Computed values

crystal  symmetry  case  theory  remark  result
β-Si3N4(0001) with 6.0 NH2 and 6.0 NH per nm²  -  C atom (in C2H10N3Si; bonded to 3 H and N; one of 2 alike) of the adsorbed product of the step N-SiH(NMe2)2* + N2H4 → N-SiH(NMe2)(NHNH2)* + HNMe2 (earlier: SiH(NMe2)3 binds at N-H and loses NMe2 as HNMe2), coverage 0.67 per nm²  r2SCAN+rVV10  the product may have lower forms  minimum C–H bond length 1.09 Å; largest bond length d(C–H) 1.10 Å; carbon–nitrogen bond length 1.45 Å; height h above the top non-H atom of the adsorbate-free slab 2.4 Å
SiHCl₃ adsorbed on Si-terminated ZrSi₂(021) (axes c < a < b)  -  -  RPBE//rev-vdW-DF2  the same calculation in rev-vdW-DF2 missed its lab check  E_ads (negative if bound) 0.29 eV; formation energy taking HCl(g), SiH₄(g) and H₂(g) as reference states -1.85 eV
hexagonal ZrPtGa  P-62m  -  LAK  not checked against measurements; the lattice has imaginary phonons at 295 K in one or more functionals  resistivity–mean free path product for transport along a, constant-λ approximation 486 ×10⁻¹⁶ Ω m²; resistivity–mean free path product for transport along c, constant-λ approximation 9.65 ×10⁻¹⁶ Ω m²; ρλ averaged over directions at constant λ 27.8 ×10⁻¹⁶ Ω m²
CHCHCH adsorbed on the Rh(100) surface  -  -  rev-vdW-DF2  -  net Bader charge of the adsorbate -0.35 e; work function shift on adsorption at 1 adsorbate per 1.16 nm² -0.41 eV; ω_max of the adsorbate (harmonic) 2994 1/cm
alpha-quartz SiO₂  -  Cu interstitial paired with a Ga-on-Si substitution (Cuᵢ–Ga(Si)), charge +1, spin 1/2, about C1 symmetry, nucleus: Cu with 4 O at 1.85 to 2.37 Å, part of the defect and with the most spin  r2SCAN on HSE06 geometries  -  atomic spin population (Voronoi partitioning) 0.689 electrons
Ga on Si's site near the interface of SiO2 on Si(001) (model 3)  -  layer: amorphous SiO₂, distance from interface 2: 1.6 Å, bonded atoms: 4 O  HSE06 hybrid DFT  one site in one model; shallow levels aren't counted  most stable charge state over the full Si bandgap -1 e
cubic Mo₃Al  Pm-3n  vacancy-assisted Ge migration, from substitutional Ge on the Mo sublattice plus an Mo vacancy, the most stable pair having Ge on an Al site  r2SCAN meta-GGA  this method missed its lab check; an upper bound  diffusion activation energy at constant vacancy concentration 1.67 eV
clean Ru(0001) surface  -  band of the up-and-down vibration of H bonded to three Ru (mixed with the in-plane vibration of H bonded to three Ru; one mode per cell) at the reacting site before the step SiH3* → SiH2* + H* (earlier: SiH4 dissociates at its bond to H), 1.0 nm² surface cell  r2SCAN+rVV10  not checked against measurements; other bonds also changed, which the equation doesn't show  surface-normal component of the infrared intensity per cell 0.0 km/mol
scandium and hydrogen co-doped monoclinic HfO₂ (P21/c) with cation-site and anion-site dopant fractions of 6.25% and 3.12% respectively  -  stress-free, Hf₃₀Sc₂O₆₂H₂ SQS supercell, one configuration  r2SCAN+rVV10  -  effective number of nearest neighbors of H 2.9; mean H bond length 2.125 Å
amorphous 1:1:2 indium-gallium-zinc oxide  -  hydroxyl's O at interstitial H (charge +1)  LAK with a full core hole on r2SCAN geometries  such values missed their lab check; a learned potential made the glass; some sites include a lasting rearrangement of the glass  O K-edge absorption onset averaged over the 3 sites bonded to 1 In and 1 Ga (0.25 Mb threshold, 1 eV broadening, calibrated to the measured ZnO peak) 533.28 eV; O K-edge XAS onset energy averaged over the 3 sites coordinated by 1 In, 1 Ga and 1 Zn (at a cross section of 0.25 Mb, broadened by 1 eV, aligned to the experimental ZnO peak) 534.00 eV; O K-edge absorption onset averaged over the 9 sites bonded to 1 In and 2 Zn (0.25 Mb threshold, 1 eV broadening, calibrated to the measured ZnO peak) 533.48 eV; mean O K-edge NEXAFS onset of the 3 sites having 3 Zn as bonded neighbours (threshold of 0.25 Mb, spectra broadened by 1 eV and calibrated to the experimental peak of ZnO) 533.30 eV; E_centroid (O K-edge XAS, 528–548 eV, 1 eV broadening, calibrated to expt. ZnO peak, avg. of 34 sites) 539.34 eV; center of gravity of the O K-edge absorption spectrum between 528 and 548 eV (broadened by 1 eV, calibrated against the measured peak of ZnO, lowest of 34 sites) 539.02 eV
triclinic ordered GeSe₀.₂₅S₀.₇₅  P-1  P-on-S substitution (PS), ordered alloy, Wyckoff site 2i with 3 Ge neighbors at an average distance of 2.44 Å, chemical potentials of the pure elements  HSE06 hybrid DFT  not checked against measurements  defect formation enthalpy with the Fermi energy at midgap 0.86 eV; lowest-formation-energy charge state at midgap -1 e; charge-state +1 formation energy (E_F at the VB maximum) 1.51 eV; charge-state 0 formation energy (E_F at the VB maximum) 1.51 eV; charge-state -1 formation energy (E_F at the VB maximum) 1.68 eV
gaseous SH(NEt2)  -  name: (diethylamido)hydridosulfur  binary-encounter-Bethe (BEB) theory on G0W0 levels//ωB97X-D3(BJ)  this method missed its lab check  maximum total electron ionization cross section σ_max 18.5 Å²